Q: What does r2SCAN+SOC give for the point defect Ga(Sn) in HgSnBi₂ (Fm-3m, cubic) (substituted fraction x = 1/8)?
A: The DOS near EF (about ±0.4 eV) is 0.603 states/eV per atom.

Task: estimate the PBEsol result for the neutral point defect V(W) (site 2 of 2) in W₂Rh₃Co₃ (P-6m2, hexagonal) (24-atom supercell).
Answer: DOS near EF (about ±0.4 eV) 0.957 states/eV per atom, near-EF spin polarization -25.23 %, total magnetic moment per cell 9.263 Bohr magnetons and largest single-site spin moment (m_max) 1.210 Bohr magnetons

Q: What does LDA give for Pu₂RuOsB₈ (Amm2, orthorhombic) (remark: not the ground state)?
A: The DOS near EF (about ±0.4 eV) is 0.913 states/eV per atom, the near-EF spin polarization is 69.46 % and the largest single-site spin moment (m_max) is 4.180 Bohr magnetons.

Q: What does HSE06 give for the point defect Bi(Ti) in Ti₂ZnN (P6₃/mmc, hexagonal) (with 25% bismuth)?
A: The DOS near EF (about ±0.4 eV) is 0.332 states/eV per atom.

Q: What does PBEsol give for the neutral point defect V(W) (site 1 of 2) in W₃Cr₂N₅ (P-6m2, hexagonal) (40-atom supercell)?
A: The DOS near EF (about ±0.4 eV) is 0.603 states/eV per atom.

Q: What does AM05 give for ordered Ta₀.₈₇₅Nb₀.₁₂₅C (P2/m, monoclinic)?
A: The DOS near EF (about ±0.4 eV) is 0.313 states/eV per atom.

Q: What does PBEsol give for the point defect Au(Fe) in Ba₂FeWO₆ double perovskite (Fm-3m, cubic) (substituted fraction x = 1/4)?
A: The DOS near EF (about ±0.4 eV) is 0.288 states/eV per atom, the total magnetic moment per cell is 12.52 Bohr magnetons and the largest single-site spin moment (m_max) is 3.628 Bohr magnetons.

Q: What does rev-vdW-DF2 give for In5GaS8 (I-4)?
A: The DOS near EF (about ±0.4 eV) is 0.244 states/eV per atom.

Q: What does r2SCAN-L give for the neutral point defect Ge(Te) (site 2 of 2) in Sc₈Ge₃BiTe₄ (R-3m, rhombohedral) (32-atom supercell)?
A: The DOS near EF (about ±0.4 eV) is 0.226 states/eV per atom.

Q: What does PBEsol give for LaRh₂GaGe (I4mm, tetragonal)?
A: The DOS near EF (about ±0.4 eV) is 0.499 states/eV per atom.

Q: What does PBEsol give for the point defect Ti(Ta) in TaNi₉Sb₂ (P4/mmm, tetragonal) (substituted fraction x = 1/4)?
A: The DOS near EF (about ±0.4 eV) is 0.644 states/eV per atom.

Q: What does PBEsol give for Ga substituting for Zn in Sc3Cu2Zn3 (P-62m) (1 in 9)?
A: The DOS near EF (about ±0.4 eV) is 0.783 states/eV per atom.

Task: estimate the HSE06 result for Zr3NbAl12 (P4mm).
Answer: DOS near EF (about ±0.4 eV) 0.234 states/eV per atom

Task: estimate the PBEsol+SOC result for YSc₂Pd₄In (R-3m, rhombohedral).
Answer: DOS near EF (about ±0.4 eV) 0.592 states/eV per atom

Q: What does HSE06 give for Au substituting for Ti in corundum-type Ti2O3 (R-3c) (3.57% Au) (remark: doubtful: the cell isn't fully relaxed)?
A: The DOS near EF (about ±0.4 eV) is 0.143 states/eV per atom.

Task: estimate the HSE06 result for the neutral point defect Mgᵢ in Ti₆Rh₇Al₁₆ (Fm-3m, cubic) (29-atom supercell).
Answer: DOS near EF (about ±0.4 eV) 0.344 states/eV per atom

Task: estimate the HISS result for TaPd6Zn (P4/mmm).
Answer: DOS near EF (about ±0.4 eV) 0.195 states/eV per atom

Task: estimate the PBEsol result for the neutral point defect V(Ba) (6-fold site) in Ba₃NiN₂O (P4/mmm, tetragonal) (28-atom supercell) (remark: doubtful: the moment doesn't fit the electron count, so bands are partly filled on this k-mesh).
Answer: DOS near EF (about ±0.4 eV) 0.390 states/eV per atom, near-EF spin polarization 19.17 %, total magnetic moment per cell 5.079 Bohr magnetons and largest single-site spin moment (m_max) 0.737 Bohr magnetons

Q: What does r²SCAN give for In substituting for Ti (6-fold site) in TiO (P-62m) (1 in 18)?
A: The DOS near EF (about ±0.4 eV) is 0.152 states/eV per atom.

Q: What does HSE06 give for the point defect Se(C) in NbCrGaC (P6₃mc, hexagonal) (substituted fraction x = 1/8)?
A: The DOS near EF (about ±0.4 eV) is 0.409 states/eV per atom.

Q: What does OFR2 give for the neutral point defect V(Ir) (site 3 of 3) in MoIr₅Al₄ (P4/mmm, tetragonal) (40-atom supercell)?
A: The DOS near EF (about ±0.4 eV) is 0.275 states/eV per atom.

Task: estimate the r²SCAN result for MnCo2Ni5 (Fmm2).
Answer: DOS near EF (about ±0.4 eV) 0.820 states/eV per atom, near-EF spin polarization -64.41 % and largest single-site spin moment (m_max) 3.622 Bohr magnetons

Task: estimate the r2SCAN+SOC result for the point defect Si(Ga) in TiNb₆Ga (Amm2, orthorhombic) (substituted fraction x = 1/4).
Answer: DOS near EF (about ±0.4 eV) 1.001 states/eV per atom

Task: estimate the HSE12 result for O substituting for N (site 2 of 8) in HfW3Mo4N8 (Pm) (1 in 16).
Answer: DOS near EF (about ±0.4 eV) 0.228 states/eV per atom

Task: estimate the r²SCAN result for the neutral point defect V(O) (6-fold site) in EuTa₂O₆ (P4/mmm, tetragonal) (36-atom supercell).
Answer: DOS near EF (about ±0.4 eV) 0.648 states/eV per atom, near-EF spin polarization 76.00 %, total magnetic moment per cell 26.7 Bohr magnetons and largest single-site spin moment (m_max) 6.724 Bohr magnetons

Q: What does optB88-vdW give for WTi2VC4 (R-3m)?
A: The DOS near EF (about ±0.4 eV) is 0.381 states/eV per atom.

Task: estimate the PBEsol result for the neutral point defect Si(Co) (next to 8 Co) in Co₃Si (Fm-3m, cubic) (32-atom supercell).
Answer: DOS near EF (about ±0.4 eV) 1.187 states/eV per atom, near-EF spin polarization -61.25 %, total magnetic moment per cell 25.94 Bohr magnetons and largest single-site spin moment (m_max) 1.398 Bohr magnetons

Q: What does HISS give for HfZrCN (P3m1)?
A: The DOS near EF (about ±0.4 eV) is 0.198 states/eV per atom.

Q: What does mBEEF give for the neutral point defect Laᵢ in ordered La₃GeTe₁.₅S₀.₅ (P-1, triclinic) (36-atom supercell)?
A: The DOS near EF (about ±0.4 eV) is 0.460 states/eV per atom.

Task: estimate the HSE06 result for Ta substituting for Sc in ScTi2InC (P2/m) (1 in 6).
Answer: DOS near EF (about ±0.4 eV) 0.477 states/eV per atom

Task: estimate the WC result for the point defect Mo(Sc) (8-fold site) in Sc₅Ge₃ (P6₃/mcm, hexagonal) (substituted fraction x = 1/20).
Answer: DOS near EF (about ±0.4 eV) 0.693 states/eV per atom

Task: estimate the LDA result for LaFe₂ (Fd-3m, cubic).
Answer: DOS near EF (about ±0.4 eV) 1.027 states/eV per atom, near-EF spin polarization -47.97 % and largest single-site spin moment (m_max) 2.113 Bohr magnetons